According to B3LYP-D4/C-PCM with 12 explicit outer waters, aqueous-phase [Cu(C2H7NO)(OH)(H2O)2]+ (square pyramidal, doublet, ligand bound by 1 alcohol OH and 1 amine N, protonated at coordinated alcohol O; ligand, in any protonation state: ethanolamine) has a Cu–N(ligand amine) distance (mean) of 2.022 angstrom, a mean bond length from Cu to the ligand's alcohol OH of 2.042 Å, a mean Cu–OH bond distance of 1.925 angstrom, a mean Cu–O(water) bond distance of 2.221 angstrom, a H-bond count with outer waters (solute as donor) of 6 and a number of hydrogen bonds accepted from outer-sphere water molecules of 4.